First-principles data

| compound | symmetry | functional | result |
|---|---|---|---|
| CaAlSn2 | I4/mmm | r²SCAN | mean Bader charge (Ca) 1.38 e; mean Bader charge (Al) 0.85 e; mean Bader charge (Sn) -1.11 e |
| Sr2Ni2Cu | R-3m | r²SCAN+rVV10 | mean Bader charge (Sr) 0.84 e; mean Bader charge (Ni) -0.62 e; mean Bader charge (Cu) -0.44 e |
| KSrInBr6 | P-31c | r²SCAN+rVV10 | mean Bader charge (K) 0.86 e; mean Bader charge (Sr) 1.60 e; mean Bader charge (In) 1.55 e; mean Bader charge (Br) -0.67 e |
| Ca3Ni4Si4 | I-43m | r²SCAN | mean Bader charge (Ca) 1.35 e; mean Bader charge (Ni) -0.68 e; mean Bader charge (Si) -0.33 e |
| CaNi2Zn9 | I4_1/amd | r²SCAN | mean Bader charge (Ca) 1.41 e; mean Bader charge (Ni) -0.47 e; mean Bader charge (Zn) -0.05 e |
| NiPd6Sb | C2/m | r²SCAN | mean Bader charge (Ni) 0.40 e; mean Bader charge (Pd) -0.18 e; mean Bader charge (Sb) 0.66 e |
| aluminum orthotantalate | I4_1/a | r²SCAN | mean Bader charge (Al) 2.58 e; mean Bader charge (Ta) 3.07 e; mean Bader charge (O) -1.41 e |
| ordered Ga1.5Al0.5Cl3 | Cmc2_1 | r²SCAN+rVV10 | mean Bader charge (Ga) 0.75 e; mean Bader charge (Al) 2.46 e; mean Bader charge (Cl) -0.79 e |